DFT-PBEsol gives Li2Lu2Pd2SnSi (R3m) a hole mass (harmonic mean over directions) of 0.243 m_e, a shear modulus (Hill average) of 50.16 GPa, a Young's modulus (Hill average) of 129.4 GPa, an elastic constant C11 of 184.0 GPa and an elastic constant C12 of 70.21 GPa.
DFT-r2SCAN predicts that CuAg₂NbS₃Te (#8) (Cm order with 50% unlike pairs) has an energy relative to the Cm order with 67% unlike pairs of 12.70 meV/atom.
LAK predicts that Nb₃Au₂ (#139) has a density of states within about 0.2 eV of the Fermi level of 0.643 states/eV per atom.
r2SCAN+SOC predicts that Cu₃S₂Se (#160) has an energy of formation of -0.25 eV/atom.
SCAN+rVV10 predicts that Ti₂AuAg (#25) has a net moment of 0.56 μB/atom.
DFT (LDA) gives Sc₂IrAgAl₄ (#38) (-1.5% biaxial strain in the (010) plane, other dimensions held) a theoretical band gap of 0.00 eV.
r2SCANh predicts that SiHBr₃ (#173) (at 2 GPa) has a theoretical band gap of 5.75 eV.
MS-B86bl gives PtSi4 (Ccce) an energy of formation of -0.17 eV/atom.
DFT-r2SCAN gives ScCoCuSn (F-43m) an energy of formation of -0.26 eV/atom.
DFT-HSE06 gives GeO₂ (#12) a density of 2.650 g/cm³, a mean distance to the nearest neighbour of 1.728 Å, a lattice constant a of 11.12 Å, a lattice constant b of 15.62 Å, a lattice constant c of 9.383 Å and a β of the conventional cell of 105.3 °. Measurements on GeO2 (α, tetragonal, P42/mnm) find a density of 6.239 g/cm³ (293 K).
SevenNet-l3i5 (machine-learned potential) predicts that Cd₅MgS₃Se₃ (#156) has a shear modulus (Hill average) of 15.43 GPa, a Young's modulus (Hill average) of 41.89 GPa, an elastic constant C11 of 70.64 GPa, an elastic constant C12 of 41.08 GPa, an elastic constant C13 of 34.41 GPa and an elastic constant C33 of 79.33 GPa.
SevenNet-0 (machine-learned potential) gives Ga6PAs5 (C2) a volume of 23.2 Å³/atom.